Simulation summary

compound, space group, system, functional, remark, surface energy [J/m2], experiment
YNbO4, P2/c, "(001) surface, 10.5 Å film", PBEsol, -, 1.02, -
C6 Mo1 Si2 Ti3(100), C2, 4.8 Å film, PET-MAD-S 1.6 (machine-learned potential), -, 1.76, -
rhombohedral Bi, R-3m, "(11-20) surface, 4.6 Å film", LDA, doubtful: it includes the strain energy of another functional's geometry, 0.41, Bi (phase not stated): mean surface energy = 0.5 J/m² (513 K)
zinc-blende HgSe, F-43m, "(110) surface, 13.0 Å film", LDA, doubtful: it includes the strain energy of another functional's geometry, 0.32, -
Co1 Ni1 W2(110), Pmmm, 6.5 Å film, PBE, -, 2.64, -
S1 Se5 Zn6(010), Cm, 12.1 Å film, PBE, -, 0.31, -
CsSi, Cmcm, "(001) surface, 7.8 Å film", AM05, doubtful: it includes the strain energy of another functional's geometry, 0.28, -
Al1 N2 Sc1(11-20), P3m1, 10.0 Å film, revPBE, doubtful: it includes the strain energy of another functional's geometry, 1.34, -